Computed values

the reaction Cu(hfac)* + H* → Cu* + Hhfac* on Al-terminated θ-CuAl2(001) (Hhfac: hexafluoroacetylacetone (enol), hfac: hexafluoroacetylacetonate) was studied in rev-vdW-DF2 (remark: a lower path, on which other bonds change too, may exist), where its Cu–O distance in the transition state, breaking bond equals 2.70 angstrom, its forming O-H bond distance at the TS equals 1.22 angstrom, its imaginary frequency of the transition state (magnitude, rigid slab) equals 1119 cm-1, its net adsorbate charge at the transition state from Bader analysis equals -3.18 e and its ZPE correction to E_a,fwd equals -0.02 eV. O loss from CuO(MeC(NMe)2)* on Cu(111) giving Cu(MeC(NMe)2)* + O* (Me-amd: N,N'-dimethylacetamidinate) was studied in rev-vdW-DF2, where its Cu–O distance in the transition state, breaking bond equals 2.57 angstrom, its imaginary frequency of the transition state (magnitude, rigid slab) equals 70 cm-1, its net adsorbate charge at the transition state from Bader analysis equals -1.03 e and its ZPE correction to E_a,fwd equals -0.02 eV.